First-principles data

the reaction CH3CH2OH* → CH3CHOH* + H* on Mo(110) precovered with 2.3 (Cp) per nm², 1.75 nm² cell / optB88-vdW//rev-vdW-DF2 (remark: the same calculation in rev-vdW-DF2 missed its lab check on clean surfaces' barriers; any barrier to entering the layer is left out) / saddle-point energy with respect to the gaseous reactant: 0.06 eV